First-principles data

1. amorphous In-Ga-Zn oxide (In:Ga:Zn = 1:2:1), O atom (bonded to 1 In and 2 Ga; 3.64 Å from the defect) at interstitial H (charge +1; as a hydroxyl; nearest metals Ga at 2.4 Å, Ga at 2.8 Å, Ga at 2.8 Å, Zn at 2.8 Å and Ga at 2.9 Å): LAK on r2SCAN geometries (remark: such values missed their lab check; a learned potential made the glass; includes a lasting rearrangement of the glass) ¹⁷O NMR quadrupolar coupling parameter C_Q 4.59 MHz
2. amorphous In-Ga oxide (In:Ga = 1:5), O atom (bonded to 3 Ga at 1.84 to 1.92 Å), defect-free, quenched sample 3: LAK on r2SCAN geometries (remark: such values missed their lab check; a learned potential made the glass) ¹⁷O NMR quadrupolar coupling parameter C_Q 6.76 MHz
3. amorphous In-Zn oxide (In:Zn = 1:3), O atom (bonded to 2 In and 3 Zn; to 1 In and 3 Zn without the defect; 3.10 Å from the defect) at interstitial H (charge -1; as a hydroxyl; nearest metals Zn at 2.2 Å, Zn at 2.4 Å, Zn at 2.5 Å, Zn at 2.5 Å and Zn at 2.6 Å): LAK on r2SCAN geometries (remark: such values missed their lab check; a learned potential made the glass; it may ionize in a larger cell; metals trap two of the electrons, and in HSE06 such forms are almost never as stable as charge +1) ¹⁷O NMR quadrupolar coupling parameter C_Q -2.39 MHz
4. amorphous Ga-Zn oxide (Ga:Zn = 2:1), O atom (bonded to 2 Ga and 1 Zn; 3.03 Å from the defect) at an O vacancy (charge 0; the missing O was bonded to 2 Ga and 1 Zn; nearest metals Ga at 1.5 Å, Ga at 1.5 Å, Zn at 2.3 Å, Ga at 2.9 Å and Ga at 3.3 Å): LAK on r2SCAN geometries (remark: such values missed their lab check; a learned potential made the glass; the sign means little, as η is near 1) ¹⁷O NMR quadrupolar coupling parameter C_Q -4.34 MHz
5. amorphous indium zinc oxide with an atomic In:Zn ratio of 5:1, O atom (bonded to 3 In and 1 Zn; 3.31 Å from the defect) at interstitial H (charge -1; as a hydroxyl; nearest metals Zn at 2.4 Å, In at 2.6 Å, In at 2.6 Å, In at 2.7 Å and In at 2.9 Å): HSE06 on r2SCAN geometries (remark: such values missed their lab check; a learned potential made the glass; metals trap two of the electrons, and in HSE06 such forms are almost never as stable as charge +1; includes a lasting rearrangement of the glass) ¹⁷O NMR quadrupolar coupling parameter C_Q 3.39 MHz
6. amorphous gallium zinc oxide with an atomic Ga:Zn ratio of 1:5, O atom (bonded to 1 Ga and 2 Zn at 1.83 to 2.02 Å), no defects, quench #6: r2SCAN with semicore states (remark: such values missed their lab check; a learned potential made the glass; the sign means little, as η is near 1) ¹⁷O NMR quadrupolar coupling parameter C_Q -3.83 MHz
7. amorphous In-Ga-Zn-O (In:Ga:Zn = 1:4:1), O atom (bonded to 1 In and 3 Ga at 1.84 to 2.50 Å), no defects, quench #5: LAK on r2SCAN geometries (remark: such values missed their lab check; a learned potential made the glass) ¹⁷O NMR quadrupolar coupling parameter C_Q 2.74 MHz
8. amorphous In-Ga-Zn-O (In:Ga:Zn = 1:3:2), O atom (bonded to 1 Ga and 2 Zn; 3.84 Å from the defect) at interstitial H (charge +1; as a hydroxyl; nearest metals Zn at 2.4 Å, In at 2.5 Å, Zn at 2.6 Å, Ga at 2.8 Å and Zn at 3.5 Å): LAK on r2SCAN geometries (remark: such values missed their lab check; a learned potential made the glass) ¹⁷O NMR quadrupolar coupling parameter C_Q 4.05 MHz